Simulation summary

| Formula | Symmetry | Functional | Result | experiment |
|---|---|---|---|---|
| WS2 | R-3m | HSE06 | calculated minimum direct energy gap 2.33 eV | WS2 (P63/mmc): smallest direct gap = 1.98 eV (300 K, A exciton transition energy, exciton binding not added) |
| AgFe3O6 | C2/m, #12 | r2SCAN+U | calculated band-gap energy 0.1 eV | - |
| Fe2NiPt2 | Imm2, #44 | r2SCAN | enthalpy of formation -0.3 eV/atom | - |
| CsMnO2 | C2/c, #15 | r2SCAN+U | volume 24 Å³/atom | - |
| B2 TaRu | Pm-3m | r2SCAN | ρ_calc 14.84 g/cc; ΔE vs. competing phases 98 meV atom⁻¹; E_coh 7.46 eV/atom; N(E_F) 0.99 per eV per atom | TaRu (L1_0, P4/mmm): density = 14.83 g/cm³ |
| elpasolite Cs2KBiF6 | - | HSE06 | calculated minimum direct energy gap 6.51 eV | - |
| LiCaPb2 | Fm-3m, #225 | r2SCAN | volume 27 Å³/atom | - |
| HgAl2Te4 | P21/m, #11 | r2SCAN+rVV10 | net magnetic moment μ 0.0 μ_B/atom | - |